DFT results

| Compound | Space group | Functional | Remark | Result | measured |
|---|---|---|---|---|---|
| BaNCSI | P2₁/m | MACE-MPA-0+D3(BJ) (machine-learned potential) | - | Hill shear modulus 10.53 GPa; VRH Young's modulus 28.03 GPa; maximum zone-centre vibrational frequency of the computational cell 2101 1/cm; ν (Hill average) 0.332; polycrystalline longitudinal elastic wave velocity vl 3.253 km s⁻¹; polycrystalline shear wave velocity 1.633 km s⁻¹ | - |
| PdS | P42/mmc | DFT (r2SCAN) | - | Hill shear modulus 21.46 GPa; VRH Young's modulus 60.51 GPa; elastic constant C11 159.2 GPa; elastic constant C12 48.00 GPa; elastic constant C13 102.6 GPa; elastic constant C33 246.8 GPa | - |
| Fe₅CoNi₂ | Cmm2 | MACE-MPA-0 (machine-learned potential) | - | Hill shear modulus 60.68 GPa; VRH Young's modulus 165.0 GPa | - |
| TaNb₃C₄ | Pm3̄m | PET-OMAD-S (machine-learned potential) | - | Hill shear modulus 137.8 GPa; VRH Young's modulus 354.8 GPa; maximum zone-centre vibrational frequency of the computational cell 589.9 1/cm; ΔH_mix relative to TaC (Fm3̄m) and NbC (Fm3̄m) -3.334 meV/atom | - |
| Mg₂CdC₃N₆ | C2/m | PET-MAD-S 1.6 (machine-learned potential) | - | Hill shear modulus 37.67 GPa; VRH Young's modulus 99.94 GPa; maximum zone-centre vibrational frequency of the computational cell 2045 1/cm; ΔH_mix relative to MgCN₂ (R3̄m) and CdCN₂ (R3̄m) 2.304 meV/atom; ν (Hill average) 0.327; polycrystalline longitudinal elastic wave velocity vl 6.614 km s⁻¹ | - |
| WMoSe₄ | P6̄m2 | MACE-MPA-0+D3(BJ) (machine-learned potential) | - | Hill shear modulus 37.89 GPa; VRH Young's modulus 94.30 GPa; elastic constant C11 188.8 GPa; elastic constant C12 32.60 GPa; elastic constant C13 20.03 GPa; elastic constant C33 79.52 GPa | - |
| zinc blende ZnS | F4̄3m | PBEsol+D3 | - | Hill shear modulus 38.98 GPa; VRH Young's modulus 103.4 GPa; elastic constant C11 131.4 GPa; elastic constant C12 83.45 GPa; elastic constant C44 53.94 GPa; ν (Hill average) 0.327 | shear modulus 32.3 GPa (sphalerite, isotropic polycrystalline average), Young's modulus 75 GPa (zincblende), C11 98.1 GPa (zinc blende), C12 64.6 GPa (sphalerite, single crystal, 298 K), C44 46.13 GPa (cubic, single crystal, 298 K, constant E), Poisson's ratio 0.29 (sphalerite, CVD material) |
| YSc₂In₂N₅ | C2/m | DFT (PBE) | - | Hill shear modulus 99.77 GPa; VRH Young's modulus 250.2 GPa; ν (Hill average) 0.254; polycrystalline longitudinal elastic wave velocity vl 6.979 km s⁻¹; polycrystalline shear wave velocity 4.007 km s⁻¹ | - |
| InGa₃AlP₅ | R3m | PET-OMat-S (machine-learned potential) | - | Hill shear modulus 43.73 GPa; VRH Young's modulus 109.2 GPa; elastic constant C11 136.3 GPa; elastic constant C12 42.76 GPa; elastic constant C13 35.41 GPa; elastic constant C33 152.9 GPa | - |
| ZrAs2S6 | P42/m | PET-OMAD-S (machine-learned potential) | - | Hill shear modulus 7.67 GPa; VRH Young's modulus 19.56 GPa; elastic constant C11 24.90 GPa; elastic constant C12 -0.46 GPa; elastic constant C13 6.84 GPa; elastic constant C33 78.40 GPa | - |
| CuAu-ordered GaAlAs₂ | - | SevenNet-l3i5 (machine-learned potential) | - | Hill shear modulus 29.52 GPa; VRH Young's modulus 76.53 GPa; ν (Hill average) 0.296; polycrystalline longitudinal elastic wave velocity vl 4.870 km s⁻¹; polycrystalline shear wave velocity 2.620 km s⁻¹; θD from elastic constants 302.7 K | - |
| MgCd₂ZnSO₃ | Pm | DFT (PBE) | doubtful | Hill shear modulus 17.62 GPa; VRH Young's modulus 49.13 GPa; ν (Hill average) 0.394; polycrystalline longitudinal elastic wave velocity vl 4.586 km s⁻¹; polycrystalline shear wave velocity 1.917 km s⁻¹; θD from elastic constants 250.7 K | - |
| TiIrSi₂ | Pmn2₁ | PET-OMat-S (machine-learned potential) | - | Hill shear modulus 35.94 GPa; VRH Young's modulus 100.9 GPa; ν (Hill average) 0.404; polycrystalline longitudinal elastic wave velocity vl 5.075 km s⁻¹; polycrystalline shear wave velocity 2.039 km s⁻¹; θD from elastic constants 283.8 K | - |
| TiWAgCu₂ | I4mm | PET-OMat-S (machine-learned potential) | - | Hill shear modulus 45.88 GPa; VRH Young's modulus 124.4 GPa; elastic constant C11 214.6 GPa; elastic constant C12 104.1 GPa; elastic constant C13 122.7 GPa; elastic constant C33 168.4 GPa | - |
| In₃PAs₂ | Imm2 | DFT (PBE) | doubtful | Hill shear modulus 25.44 GPa; VRH Young's modulus 65.59 GPa; ν (Hill average) 0.289; hardness (Vickers, empirical estimate) 3.841 GPa; polycrystalline longitudinal elastic wave velocity vl 4.102 km s⁻¹; polycrystalline shear wave velocity 2.234 km s⁻¹ | - |
| KRbCrF₆ | F4̄3m | MACE-MPA-0 (machine-learned potential) | - | Hill shear modulus 11.70 GPa; VRH Young's modulus 28.90 GPa; maximum zone-centre vibrational frequency of the computational cell 538.2 1/cm; ΔH_mix relative to Rb₂CrF₆ (Fm3̄m) and K₂CrF₆ (Fm3̄m) 3.162 meV/atom; ν (Hill average) 0.235; polycrystalline longitudinal elastic wave velocity vl 3.442 km s⁻¹ | - |
| Si₃Ge₃N₈ | Cc | DFT (PBEsol) | - | Hill shear modulus 108.4 GPa; VRH Young's modulus 275.3 GPa | - |
| NaLiSe | F4̄3m | PET-OMat-S (machine-learned potential) | - | Hill shear modulus 9.96 GPa; VRH Young's modulus 26.65 GPa; elastic constant C11 49.69 GPa; elastic constant C12 16.14 GPa; elastic constant C44 6.93 GPa | - |
| L12-ordered AgAu₃ | - | PET-MAD-S 1.6 (machine-learned potential) | - | Hill shear modulus 23.38 GPa; VRH Young's modulus 65.63 GPa; ΔH_mix from the Fm3̄m end members Au and Ag -30.42 meV/atom | - |
| W₄Ag | I4/mmm | EAM (force field) | - | Hill shear modulus 112.9 GPa; VRH Young's modulus 295.6 GPa; elastic constant C11 442.4 GPa; elastic constant C12 205.3 GPa; elastic constant C13 206.6 GPa; elastic constant C33 276.7 GPa | - |
| Mg₃ZnO₄ | P4̄3m | DFT (PBE) | - | Hill shear modulus 45.98 GPa; VRH Young's modulus 122.2 GPa; ΔH_mix relative to ZnO (F4̄3m) and MgO (F4̄3m) -10.59 meV/atom | - |
| CuAgTi₃TeP₆O₂₄ | R3 | MACE-MPA-0 (machine-learned potential) | - | Hill shear modulus 32.17 GPa; VRH Young's modulus 85.67 GPa; elastic constant C11 135.7 GPa; elastic constant C12 51.27 GPa; elastic constant C13 63.48 GPa; elastic constant C33 135.5 GPa | - |
| Cs₂Ca₂Br₅Cl | I4/mmm | PET-OMat-S+D3(BJ) (machine-learned potential) | - | Hill shear modulus 12.61 GPa; VRH Young's modulus 31.80 GPa; maximum zone-centre vibrational frequency of the computational cell 253.4 1/cm; ν (Hill average) 0.261; polycrystalline longitudinal elastic wave velocity vl 3.285 km s⁻¹; polycrystalline shear wave velocity 1.867 km s⁻¹ | - |
| Sn₂GeSeTe₂ | P3m1 | PET-MAD-S 1.6 (machine-learned potential) | - | Hill shear modulus 18.17 GPa; VRH Young's modulus 44.72 GPa; elastic constant C11 66.96 GPa; elastic constant C12 16.27 GPa; elastic constant C13 20.02 GPa; elastic constant C33 26.43 GPa | - |